Simulation summary

Within ωB97M(2)//PBE0-D3(BJ), the gas-phase reaction AuMe(thf) → AuMe + THF (thf: tetrahydrofuran) (remark: this method missed its lab check) is found to have a DH_298 (bond dissociation enthalpy) of 94.1 kJ mol⁻¹.